DFT results

Calculations on tetragonal TaW2As (P4/nmm) with r2SCAN meta-GGA yield a net magnetic moment μ of 0.00 μ_B/atom.
With r2SCAN meta-GGA, we obtain for tetragonal Zr3Ti3Pd16Al7 (P4/mmm) a bulk modulus K of 165 GPa.
With r2SCAN meta-GGA, we obtain for the (10-10) surface of Y4GaTe3 (P63/mmc) (remark: on (10−10), next to Ga and Y) a final-state energy for NH3 dissociation onto adjacent sites (r2SCAN) of -1.56 eV.
With r2SCAN meta-GGA, we obtain for monoclinic Ca5La2Ti8O24(0 0 1) surface (Pm) (remark: may be polar) a surface formation energy of 1.16 J/m².